Computed values

- ordered Ga0.5Al0.5P0.5Sb0.5 (P3m1): DFT (r2SCAN) effective mass of electrons 0.21 m₀
- ordered NbSeS0.5Te0.5, atomically thin sheet, +2% in-plane uniaxial strain perpendicular to the shortest lattice vector, other dimensions fixed: MACE-MPA-0 (machine-learned potential) energy relative to the unstrained structure 3.330 meV/atom, uniaxial stress (tension positive) 1.515 N/m